First-principles data

We ran Boltzmann equation in the hybrid HSE06, with Au's mass set to 63.5 on AuFeO2 (R-3m, No. 166) (temperature: 300, mass of: Au, mass: 63.5) (remark: without scattering by spins, k-mesh untested) and found that its κph,b (300 K, HSE06 BTE, modified mass for one atomic species) is 17.02 W/m-K and its HSE06 phonon thermal conductivity in the c direction at 300 K from the Boltzmann transport equation with the mass of one atomic species changed is 29.66 W/m-K. When CuBa2TeO6 (Cmc2_1, No. 36) (temperature: 300, mass of: Te, mass: 183.8) is calculated with Boltzmann equation in the hybrid HSE06, with Te's mass set to 183.8 (remark: without scattering by spins), the κph,b (300 K, HSE06 BTE, modified mass for one atomic species) is 1.50 W/m-K and the HSE06 phonon thermal conductivity in the c direction at 300 K from the Boltzmann transport equation with the mass of one atomic species changed is 1.81 W/m-K.